Calculated properties

formula; space group; system; theory; remark; result
rock-salt ZrN; Fm-3m; Ag migration by the vacancy mechanism, path: the lowest for long-range travel, on Zr's site, paired with a vacancy of Zr; RPBE; "a rival form or path lies close; not checked against measurements"; "lowest principal value of the migration dipole tensor, P_saddle − ⟨P_ground⟩ with the ground state averaged over its orientations (positive when it dilates the lattice) 1.6 eV; middle eigenvalue of ΔP = P_saddle − ⟨P_ground state⟩, with ⟨ ⟩ the average over orientations (positive for lattice expansion) 10.6 eV; highest principal value of the activation elastic dipole tensor (saddle point minus orientation-averaged ground state, positive for expansion) 20.9 eV"
SiO2(101) (α-cristobalite) with 4.9 F nm⁻²; -; ligand transfer F* + AlF(CH3)2 → CH3* + AlF2(CH3), which hands CH3 to a top Si atom (originally bonded to 3 O and 1 F), 1.63 nm² supercell; transition-state theory on ωB97M-V//r2SCAN+rVV10 with a CCSD(T) cluster correction; "r2SCAN+rVV10 missed its lab check on barriers; a higher saddle may lie on the way"; "log10 of the reaction rate per free site (s⁻¹) from the gas at 1 Torr and 150 °C -6.3; log10 of the reaction rate per free site (s⁻¹) from the gas at 1 Torr and 250 °C -5.2; log10 of the reaction rate per free site (s⁻¹) from the gas at 1 Torr and 350 °C -4.4; log10 k (k in s⁻¹) at 150 °C, starting from the adsorbed state -0.7; log10 k (k in s⁻¹) at 250 °C, starting from the adsorbed state 1.5; log10 k (k in s⁻¹) at 350 °C, starting from the adsorbed state 3.0"
amorphous oxide of Ga and Zn in the atomic ratio 2:1; -; "Ga atom (bonded to 4 O; 3.92 Å from the defect) at an O vacancy with one H 2.0 Å away (charge -1; as H on metal; the missing O was bonded to 2 Ga and 2 Zn; the metals nearest to the vacant site are Ga at 1.5 Å, Zn at 1.6 Å, Ga at 2.0 Å, Zn at 2.7 Å and Zn at 2.8 Å)"; HSE06 on r2SCAN geometries; "such values missed their lab check; a learned potential made the glass; metals trap two of the electrons"; ⁷¹Ga C_Q -20.5 MHz
wurtzite GaN; -; complex of a substitutional tin impurity at the gallium site and a substitutional iron impurity at the gallium site, charge +1, spin 5/2, about Cs symmetry, nucleus: N with 3 Ga at 1.95 Å and 1 Fe at 1.96 Å, 1.96 Å from the atom with the most spin, mean of 2 alike; PBEsol on HSE06 geometries; -; "isotropic part of the nitrogen-14 hyperfine tensor 4.03 MHz; ¹⁴N anisotropic hyperfine constant b (A∥ = a + 2b) 0.96 MHz; quadrupolar coupling constant CQ for nitrogen-14 -0.71 MHz; net unpaired spin inside the atomic Voronoi polyhedron 0.205 electrons"
single interstitial Li atom in a-TiSi2O6; -; defect charge +1, EF at mid-gap, mean over cells (lowest-energy site in each); DD-PBE0 on r2SCAN geometries; "not checked against measurements; a learned potential made the glass"; solution energy relative to a free Li atom -5.04 eV
hydroxylated monoclinic HfO2 (001) facet with 7.6 μ-OH groups per nm²; -; "Si atom (in Cl5Si2; bonded to 2 Cl and Si, and to 3 O of the surface) of the adsorbed product of the step O-H* + Si2Cl6 → O-Si(SiCl3)Cl2* + HCl (SiCl3 = trichlorosilyl), surface concentration Γ = 0.95 nm⁻²"; PBEsol ΔSCF on r2SCAN+rVV10 geometries; "not checked against measurements; the product may have lower forms"; Si 2p3/2 binding energy shift relative to Si bonded to 3 Cl and Si in gas-phase Si2Cl6 -2.03 eV
Mo3Si; Pm-3n; carbon trapped by the silicon vacancy, 6-fold Mo-coordinated C, relative to the defect-free host, chemical potentials of diamond and pure Si; PBEsol on rescaled r2SCAN geometries; not checked against measurements; solution energy E_sol excluding zero-point energy 4.71 eV
the reaction CH3CH2I* → CH2CH2I* + H* on Mo(110) precovered with 10.7 O per nm²; -; 1.12 nm² cell; r2SCAN+rVV10//rev-vdW-DF2; "the same calculation in rev-vdW-DF2 missed its lab check on clean surfaces' barriers; the layer has a lower arrangement that the search missed; the barrier may be too high, as the path starts above the reactants' lowest state; the layer rearranges into a higher form than its reference, and a lower one may exist; further bonds break past the saddle"; forward activation barrier from the adsorbed reactant 1.18 eV
Co; P63/mmc; stretched along [0001] with all other stress components relaxed to a constant 4 GPa hydrostatic pressure, stress and strain in excess of their hydrostatic values; PBEsol; "not checked against measurements; in PBEsol an instability sets in before the peak"; "ideal tensile strength (first maximum of the true stress) 44.5 GPa; engineering tensile strain at peak stress 27.5 %"
bare Rh(111); -; ordered monolayer of the phosphonic acid C10H6F17O3P (R-PO(OH)2 → RPO3* + H2, R = 1H,1H,2H,2H-perfluorodecyl); BEEF-vdW on rev-vdW-DF2 geometries; "not checked against measurements; a small difference, which magnifies errors"; "reaction energy ΔEr per molecule inserted into the monolayer (from 2.30 to 2.68 molecules/nm², negative if downhill) -1.9 eV; reaction energy ΔEr per molecule inserted into the monolayer (from 2.68 to 3.22 molecules/nm², negative if downhill) -1.4 eV"
gas-phase dissociative electron attachment e⁻ + PMe2(OiPr) → PMe(OiPr)⁻ + CH3; -; -; CCSD(T)//ωB97X-D3(BJ); not checked against measurements; thermochemical threshold Eth(0 K) 2.47 eV
single P atom on free-standing monolayer 1H-MoS2 with O substituting one S in the top layer; -; -; r2SCAN+rVV10; "r2SCAN+rVV10 missed the one such barrier measured; bonds of the sheet break open; a trap on the path costs more to leave; the atom probably desorbs more easily than it passes"; "barrier to pass through the sheet from where it lands, from above 3.49 eV; barrier to pass through the sheet from where it lands, from below 3.40 eV"
β-Si3N4(0001) slab capped with 6.0 NH2/nm² and 6.0 NH/nm²; -; "etch step (*N)2(*NH)HfF + HF(g) + H2O(g) → (*N)2HfF2···*NH2 + H2O(g) (HF adding across the Hf-N back bond (to *NH), with H2O as the proton's relay; Hf in place of the reacting Si atom; the site also has a dative bond to *NH), cell area 1.50 nm²"; RPBE//r2SCAN+rVV10; r2SCAN+rVV10 missed its lab check on barriers; "energy barrier from the adsorbed reactants to the transition state 0.69 eV; reverse activation barrier measured from an intermediate state 1.05 eV"
the reaction IrF6* → IrF5* + F* on Si-terminated IrSi(011) (axes b < a < c) precovered with 3.8 N(CH3)2 per nm²; -; 1.57 nm² cell; r2SCAN+rVV10//rev-vdW-DF2; "the same calculation in rev-vdW-DF2 missed its lab check on clean surfaces' barriers; the layer rearranges into a higher form than its reference, and a lower one may exist; any barrier to entering the layer is left out"; ETS relative to the gas-phase reactant -4.81 eV
elementary step SiH3Cl* → SiH3* + Cl* on RuSi(110) (CsCl structure, Ru/Si termination) precovered with 7.2 Cl nm⁻²; -; supercell area of 0.97 nm²; harmonic transition-state theory on rev-vdW-DF2; "this method missed its lab check on clean surfaces' barriers; the saddle has no imaginary mode on a rigid slab; the surface itself rearranges; the layer rearranges into a higher form than its reference, and a lower one may exist"; "log10 of the backward rate constant in site⁻¹ s⁻¹ at 300 °C and unit coverages 8.3; log10 of the reactive uptake coefficient at 300 °C, excluding site blocking by the layer -5.2"
interstitial H near the interface of HfO2/SiO2 on Si(001); -; 1.3 Å into the amorphous SiO2 from interface 1, the upper (001) face of Si against SiO2, bonded to 1 Si at charge +1, bonded to 1 Si at charge -1, Fermi level at the VBM of Si, against H2 molecules; HISS; "one site in one model; its rebonding leaves an atom further out short of a bond; not converged with the cell's size; not checked against measurements"; ΔHf (q = +1) 0.79 eV
gaseous PMe2(iPr); -; name: isopropyldimethylphosphine; G0W0@ωB97X-D3(BJ)//ωB97X-D3(BJ); -; "binding energy of occupied level 7, counted from the highest, with levels of like energy grouped 14.1 eV; binding energy of occupied level 8, counted from the highest, with levels of like energy grouped 14.7 eV; binding energy of occupied level 9, counted from the highest, with levels of like energy grouped 15.4 eV; binding energy of occupied level 10, counted from the highest, with levels of like energy grouped 15.6 eV; binding energy of occupied level 11, counted from the highest, with levels of like energy grouped 17.4 eV; binding energy of occupied level 12, counted from the highest, with levels of like energy grouped 19.7 eV"
gas-phase oxidative addition of GeH4 to PtCl2(CO)2 to form PtH(GeH3)Cl2(CO)2; -; -; ωB97M-V//ωB97X-D3(BJ); this method missed its lab check on transition metals' reaction enthalpies; "ΔrH(298 K) 19.2 kJ mol⁻¹; ΔG_rxn (100 °C, 1 bar) 67.3 kJ mol⁻¹; ΔG_rxn (200 °C, 1 bar) 80.8 kJ mol⁻¹; ΔG_rxn (300 °C, 1 bar) 94.3 kJ mol⁻¹; ΔG_rxn (400 °C, 1 bar) 107.6 kJ mol⁻¹"
reaction Hf(MeCp)2(NH3)* → Hf(MeCp)2(NH2)* + H* on Hf/N-terminated HfN(100); -; -; harmonic transition-state theory on optB88-vdW//rev-vdW-DF2; the same calculation in rev-vdW-DF2 missed its lab check on barriers; "base-10 logarithm of the forward reaction rate constant in s⁻¹ at 200 °C 9.2; base-10 logarithm of the forward reaction rate constant in s⁻¹ at 300 °C 9.9; base-10 logarithm of the forward reaction rate constant in s⁻¹ at 400 °C 10.4; log10 of the backward rate constant in site⁻¹ s⁻¹ at 300 °C and unit coverages -9.5"
bare hexagonal La2O3(0001); -; O atom (bonded to Ru) of intact adsorbed RuO4, coverage 0.83 per nm²; r2SCAN on r2SCAN+rVV10 geometries; a little less sure, as it converged slowly; "Bader charge on core-ionised O, counting the hole's positive charge -0.41 e; number of electrons gained by the adsorbate on core-hole formation from Bader analysis, which overestimates the charge transfer 0.66"
Mo–O bond cleavage in MoO2(OH)-OMoO2OH (a cluster model of MoO3) by HF2⁻ in aqueous solution; -; 1 further explicit water, [etchant] = 1 M, path with the metal binding the incoming group first; PBE0-D3(BJ)/SMD//B3LYP-D4; "this method missed its lab check; the change with temperature is unreliable; the metal has fewer neighbors than in many solids, so may react far more easily than its film; the metal may hold too few waters; with so few waters the barrier may be far off; ωB97M-V's barriers on metals are below measured ones; forms with a further bridge, which can be much lower, were left out"; log10 of the per-bond transition state theory rate in s⁻¹ at 80 °C in 1 M etchant 8.8
Ca-Sn co-doped wurtzite AlN with 8.33% Ca and 8.33% Sn on the cation sites; -; unstressed, one Al40Ca4Sn4N48 SQS, +P to −P along the lowest unconstrained path located, 48 f.u. switched; r2SCAN+rVV10; not checked against measurements; ΔEsw (switching barrier) 77.9 meV per formula unit
fluorinated α-Al2O3(0001), θ(F) = 10.2 nm⁻²; -; "ligand transfer F* + BCl3 → Cl* + BFCl2, which hands Cl to a top Al atom (originally bonded to 2 O and 2 F; already with 2 Cl in place of as many F), 1.37 nm² supercell"; rev-vdW-DF2//r2SCAN+rVV10; "not checked against measurements; the starting surface has a lower form"; adsorption energy of the reactant in the initial state, negative when bound -0.35 eV
bare Al(111); -; "band of the bend of CH bonded to two C (mixed with the bend of CH bonded to two C and Ru; bend of CH bonded to Al and two C; the 2nd highest in wavenumber of 6 such; one mode per cell) at the reacting site after the step RuCp2 → Ru(C5H5)* + C5H5*, 1.1 nm² cell"; rev-vdW-DF2; "not checked against measurements; the product may have lower forms"; infrared intensity I⊥ (per cell, field perpendicular to the surface plane) 0.0 km/mol
amorphous In-Ga-Zn-O (In:Ga:Zn = 2:1:3); -; "Zn atom (neighbours O at 1.96, 1.99 and 1.99 Å; H at 1.65 Å; nearest metal Zn at 2.81 Å; 1.65 Å from the defect) at an O vacancy holding two H (charge +2; as one H on metal and a hydroxyl; the missing O was bonded to 1 Ga and 3 Zn; nearest metals Zn at 1.9 Å, Zn at 2.0 Å, Zn at 2.3 Å, Ga at 3.1 Å and Zn at 3.4 Å)"; HSE06 ΔSCF on r2SCAN geometries; "not checked against measurements; a learned potential made the glass; without the cell's charged background, about 0.2 eV higher per unit of positive charge"; Zn 2p core-level shift (CLS) from the mean Zn binding energy in the pristine film -0.10 eV
bulk ZnTe (F-43m) in which 3.12% of the zinc sites are occupied by aluminum (impurity density 5.6×10²⁰ cm⁻³); -; periodically repeated neutral impurity, at the pure host's r2SCAN+rVV10 lattice constants, SOC not included; r2SCAN; not checked against measurements; "rigid-band EF − E_CBM of the pure host at equal electron concentration 0.576 eV; electronic density of states at EF from the undoped band structure, rigidly filled with the same number of conduction electrons 3.6e+21 per eV per cm³"
encounter complex for gas-phase conversion of MoBr4 and SiH2Cl2 into MoHBr3 and SiHBrCl2 by ligand exchange; -; on the triplet surface; ωB97X-D3(BJ); -; "entropy relative to the separated reactants at 298 K and 1 bar -149.2 J/(mol K); Mo–Cl bond length (additional bond between the reactants) 2.72 Å; MBO(Mo–Cl) for the additional bond between reactants 1 and 2 0.33; sum of Hirshfeld charges on the atoms of the first reactant -0.12 e; net spin population on the first reactant fragment 1.98"
gaseous HfCpBr; -; name: bromo(cyclopentadienyl)hafnium; G0W0@ωB97X-D3(BJ)//ωB97X-D3(BJ); "not checked against measurements; a ground state's spin is unsure; spin-contaminated"; "binding energy of occupied level 1, counted from the highest, with levels of like energy grouped 6.5 eV; binding energy of occupied level 2, counted from the highest, with levels of like energy grouped 9.6 eV; binding energy of occupied level 3, counted from the highest, with levels of like energy grouped 10.5 eV; binding energy of occupied level 4, counted from the highest, with levels of like energy grouped 11.2 eV; binding energy of occupied level 5, counted from the highest, with levels of like energy grouped 13.7 eV; binding energy of occupied level 6, counted from the highest, with levels of like energy grouped 14.1 eV"
zircon-type HfSiO4; -; complex of a substitutional titanium impurity at the hafnium site and a substitutional phosphorus impurity at the silicon site, charge -2, spin 1/2, about C1 symmetry, nucleus: O with 1 Si at 1.62 Å, 1 Ti at 2.05 Å and 1 Hf at 2.21 Å, 2.05 Å from the atom with the most spin; PBEsol on HSE06 geometries; -; "¹⁷O hyperfine coupling (Axx + Ayy + Azz)/3 7.10 MHz; ¹⁷O dipolar hyperfine coupling T (A∥ = a_iso + 2T) -1.35 MHz; net unpaired spin inside the atomic Voronoi polyhedron 0.017 electrons"
SiH(NMe2)3 adsorbed on fluorinated bixbyite In2O3(111), with 3.4 bridging F per nm²; -; adsorbed without dissociation, 0.56/nm²; rev-vdW-DF2//r2SCAN+rVV10; "not checked against measurements; at best metastable, as a reacted form is lower in r2SCAN+rVV10; a bond of the surface opens"; electronic adsorption energy ΔE_ads, exothermic negative -1.39 eV
diffusion of the Ni vacancy along the Σ5 (310)[001] symmetric tilt grain boundary in fluorite NiSi2; -; -; RPBE; not checked against measurements; "[001] migration barrier 1.40 eV; [1-30] migration barrier 2.35 eV; lowest activation energy for migration along the boundary minus that in the bulk -0.45 eV; migration barrier in the easiest direction minus the bulk's, plus the segregation energy -1.30 eV"
second transition state in the aqueous oxidation of the Si-Ge bond of SiH2(OH)-GeH3 (a cluster model of SiGe) by H2O2 with HF; -; "3 further explicit waters, etchant at 1 mol/L, its parts already together, multistep oxidation; at this point: Ge-O forms, Si-Ge breaks, O-O breaks and 3 H transfers"; ωB97M-V/SMD//B3LYP-D4; -; "WBI of the Si–Ge bond to the leaving group 0.72; IAO partial charge of the central Si 1.01 e; leaving-germanium IAO charge 0.12 e"